compound; symmetry; case; method; total energy per atom referenced to zero strain [meV atom⁻¹]; mean in-plane normal stress in the tension-positive convention [GPa]
In₄BAs₂PSb₂; Cm; -1.6% isotropic strain within the (001) plane; r2SCAN+D3(BJ)-ATM; 4.773; -1.831